Calculated properties

[rev-vdW-DF2] adsorbed CH₄ on Mo(110) (remark: this method missed its lab check on binding energies): harmonic free energy of adsorption at 10 Pa (200 °C) = 0.65 eV, harmonic free energy of adsorption at 10 Pa (300 °C) = 0.79 eV, harmonic free energy of adsorption at 10 Pa (400 °C) = 0.93 eV
[r2SCAN+rVV10//rev-vdW-DF2] adsorbed C₂H₂ on Ru(0001) (remark: the same calculation in rev-vdW-DF2 missed its lab check on binding energies): harmonic free energy of adsorption at 10 Pa (200 °C) = -2.28 eV, harmonic free energy of adsorption at 10 Pa (300 °C) = -2.02 eV, harmonic free energy of adsorption at 10 Pa (400 °C) = -1.77 eV
[rev-vdW-DF2] SiI₃N(CH₃)₂ on the Mo/Si-terminated (110) surface of tetragonal MoSi₂ (remark: this method missed its lab check on binding energies): harmonic free energy of adsorption at 10 Pa (200 °C) = -1.45 eV, harmonic free energy of adsorption at 10 Pa (300 °C) = -1.16 eV, harmonic free energy of adsorption at 10 Pa (400 °C) = -0.87 eV
[rev-vdW-DF2] SiHF₃ on the silicon-terminated IrSi(011) surface, Miller index referred to axes b < a < c (remark: this method missed its lab check on binding energies): harmonic free energy of adsorption at 10 Pa (200 °C) = 0.85 eV, harmonic free energy of adsorption at 10 Pa (300 °C) = 1.06 eV, harmonic free energy of adsorption at 10 Pa (400 °C) = 1.27 eV
[rev-vdW-DF2] SiH₃OH/t-WSi₂(112) (Si-terminated) (remark: this method missed its lab check on binding energies): harmonic free energy of adsorption at 10 Pa (200 °C) = 0.62 eV, harmonic free energy of adsorption at 10 Pa (300 °C) = 0.86 eV, harmonic free energy of adsorption at 10 Pa (400 °C) = 1.09 eV
[optB88-vdW//rev-vdW-DF2] Zn(C2H5)F adsorbed on Ir(111) (remark: the same calculation in rev-vdW-DF2 missed its lab check on binding energies; some starts fell apart, so it may be short-lived): harmonic free energy of adsorption at 10 Pa (200 °C) = -0.21 eV, harmonic free energy of adsorption at 10 Pa (300 °C) = 0.03 eV, harmonic free energy of adsorption at 10 Pa (400 °C) = 0.26 eV
[optB88-vdW//rev-vdW-DF2] SiF4 adsorbed on Ni/Si-terminated NiSi(010) (axes b < a < c) (remark: the same calculation in rev-vdW-DF2 missed its lab check on binding energies): harmonic free energy of adsorption at 10 Pa (200 °C) = 0.80 eV, harmonic free energy of adsorption at 10 Pa (300 °C) = 1.01 eV, harmonic free energy of adsorption at 10 Pa (400 °C) = 1.21 eV
[rev-vdW-DF2] Sc(Me-amd)Cp2 adsorbed on Al/Sc-terminated Al3Sc(111), Me-amd: N,N'-dimethylacetamidinate (remark: this method missed its lab check on binding energies): harmonic free energy of adsorption at 10 Pa (200 °C) = 0.28 eV, harmonic free energy of adsorption at 10 Pa (300 °C) = 0.59 eV, harmonic free energy of adsorption at 10 Pa (400 °C) = 0.89 eV
[RPBE//rev-vdW-DF2] CH₂CCH₂ adsorbed on Si-terminated MnP-type RhSi(011) (axes b < a < c) (remark: the same calculation in rev-vdW-DF2 missed its lab check on binding energies): harmonic free energy of adsorption at 10 Pa (200 °C) = 0.46 eV, harmonic free energy of adsorption at 10 Pa (300 °C) = 0.74 eV, harmonic free energy of adsorption at 10 Pa (400 °C) = 1.02 eV
[optB88-vdW//rev-vdW-DF2] F* on W(110) (remark: the same calculation in rev-vdW-DF2 missed its lab check on binding energies): harmonic free energy of adsorption at 10 Pa (200 °C) = -4.06 eV, harmonic free energy of adsorption at 10 Pa (300 °C) = -3.85 eV, harmonic free energy of adsorption at 10 Pa (400 °C) = -3.65 eV
[r2SCAN+rVV10//rev-vdW-DF2] Al(N(CH₃)₂)F₂ adspecies on the Al-terminated (110) surface of Al₃Ta (remark: the same calculation in rev-vdW-DF2 missed its lab check on binding energies): harmonic free energy of adsorption at 10 Pa (200 °C) = -1.60 eV, harmonic free energy of adsorption at 10 Pa (300 °C) = -1.31 eV, harmonic free energy of adsorption at 10 Pa (400 °C) = -1.03 eV
[r2SCAN+rVV10//rev-vdW-DF2] Al(CH₃)ClF* on Al-terminated Al₃Ti(110) (remark: the same calculation in rev-vdW-DF2 missed its lab check on binding energies): harmonic free energy of adsorption at 10 Pa (200 °C) = -0.66 eV, harmonic free energy of adsorption at 10 Pa (300 °C) = -0.39 eV, harmonic free energy of adsorption at 10 Pa (400 °C) = -0.12 eV
[optB88-vdW//rev-vdW-DF2] F/γ-TiAl(110) (Al termination) (remark: the same calculation in rev-vdW-DF2 missed its lab check on binding energies): harmonic free energy of adsorption at 10 Pa (200 °C) = -4.35 eV, harmonic free energy of adsorption at 10 Pa (300 °C) = -4.15 eV, harmonic free energy of adsorption at 10 Pa (400 °C) = -3.94 eV
[RPBE//rev-vdW-DF2] CO on the mixed aluminum/cobalt-terminated CoAl (110) surface (remark: the same calculation in rev-vdW-DF2 missed its lab check on binding energies): harmonic free energy of adsorption at 10 Pa (200 °C) = -0.73 eV, harmonic free energy of adsorption at 10 Pa (300 °C) = -0.50 eV, harmonic free energy of adsorption at 10 Pa (400 °C) = -0.27 eV
[rev-vdW-DF2] Ni(iPr-amd)2 adsorbed on Ni-terminated δ-Ni2Si(100) (axes b < a < c), iPr-amd: N,N'-diisopropylacetamidinate (remark: this method missed its lab check on binding energies): harmonic free energy of adsorption at 10 Pa (200 °C) = -1.44 eV, harmonic free energy of adsorption at 10 Pa (300 °C) = -1.07 eV, harmonic free energy of adsorption at 10 Pa (400 °C) = -0.71 eV
[rev-vdW-DF2] CH₃NH₂ adsorption on Ru/Si-terminated CsCl-type RuSi(110) (remark: this method missed its lab check on binding energies): harmonic free energy of adsorption at 10 Pa (200 °C) = 0.11 eV, harmonic free energy of adsorption at 10 Pa (300 °C) = 0.36 eV, harmonic free energy of adsorption at 10 Pa (400 °C) = 0.60 eV
[rev-vdW-DF2] cyclopentadiene adsorbed on Al/Ni-terminated NiAl(110) (remark: this method missed its lab check on binding energies): harmonic free energy of adsorption at 10 Pa (200 °C) = 0.67 eV, harmonic free energy of adsorption at 10 Pa (300 °C) = 0.94 eV, harmonic free energy of adsorption at 10 Pa (400 °C) = 1.22 eV
[r2SCAN+rVV10//rev-vdW-DF2] MeCpH adsorbed on Sc/Si-terminated ScSi(010) (axes c < a < b), MeCpH: 1-methylcyclopentadiene (remark: the same calculation in rev-vdW-DF2 missed its lab check on binding energies): harmonic free energy of adsorption at 10 Pa (200 °C) = -0.23 eV, harmonic free energy of adsorption at 10 Pa (300 °C) = 0.05 eV, harmonic free energy of adsorption at 10 Pa (400 °C) = 0.33 eV
[optB88-vdW//rev-vdW-DF2] SiCl3N(CH3)2 adsorbed on Co/Si-terminated CoSi2(110) (remark: the same calculation in rev-vdW-DF2 missed its lab check on binding energies): harmonic free energy of adsorption at 10 Pa (200 °C) = 0.49 eV, harmonic free energy of adsorption at 10 Pa (300 °C) = 0.76 eV, harmonic free energy of adsorption at 10 Pa (400 °C) = 1.02 eV
[rev-vdW-DF2] CH₄ on the Al-terminated (001) surface of θ-phase CuAl₂ (remark: this method missed its lab check on binding energies): harmonic free energy of adsorption at 10 Pa (200 °C) = 0.66 eV, harmonic free energy of adsorption at 10 Pa (300 °C) = 0.81 eV, harmonic free energy of adsorption at 10 Pa (400 °C) = 0.95 eV
[r2SCAN+rVV10//rev-vdW-DF2] cyclo-CH₂CH₂CH₂CH₂CH₂CH₂ adsorption structure on Rh(211) (remark: the same calculation in rev-vdW-DF2 missed its lab check on binding energies; the slab's lower magnetic state isn't used): harmonic free energy of adsorption at 10 Pa (200 °C) = 0.08 eV, harmonic free energy of adsorption at 10 Pa (300 °C) = 0.32 eV, harmonic free energy of adsorption at 10 Pa (400 °C) = 0.54 eV
[r2SCAN+rVV10//rev-vdW-DF2] SiHCl₃* on Si-terminated Mo₃Si(110) (remark: the same calculation in rev-vdW-DF2 missed its lab check on binding energies): harmonic free energy of adsorption at 10 Pa (200 °C) = 0.66 eV, harmonic free energy of adsorption at 10 Pa (300 °C) = 0.90 eV, harmonic free energy of adsorption at 10 Pa (400 °C) = 1.13 eV
[rev-vdW-DF2] SiH₃I/HfSi(210) adsorption system (Si-terminated surface, crystal axes chosen so that b < c < a) (remark: this method missed its lab check on binding energies; some starts fell apart, so it may be short-lived): harmonic free energy of adsorption at 10 Pa (200 °C) = -0.72 eV, harmonic free energy of adsorption at 10 Pa (300 °C) = -0.46 eV, harmonic free energy of adsorption at 10 Pa (400 °C) = -0.21 eV
[rev-vdW-DF2] AlHI₂ on the mixed aluminum/iridium-terminated IrAl (110) surface (remark: this method missed its lab check on binding energies; a bond is so stretched that an adsorbate may be little more than its pieces; some starts fell apart, so it may be short-lived): harmonic free energy of adsorption at 10 Pa (200 °C) = -1.95 eV, harmonic free energy of adsorption at 10 Pa (300 °C) = -1.68 eV, harmonic free energy of adsorption at 10 Pa (400 °C) = -1.42 eV